Calculated properties

When As1 Ga1 In1 P1 [Pmm2, No. 25] ([001] axis strained by -3.6%, remaining dimensions unchanged) is calculated with DFT (LDA), the computed band gap is 0.56 eV. When InGa3P2As2 [R3m] (+3.38% shear strain between [0001] and [1-100]) is calculated with GFN1-xTB (tight binding), the energy relative to the unstrained cell is 2.321 meV/atom and the shear stress is 0.940 GPa. When MgHg2BeZn2S6 [Cm] is calculated with r2SCAN+rVV10, the hole mass (harmonic mean over directions) is 0.499 m_e. We ran DFT (r2SCAN) on As2 S1 Sc3 [P$\bar{3}$m1, No. 164] and found that its volume is 19.6 Å³/atom.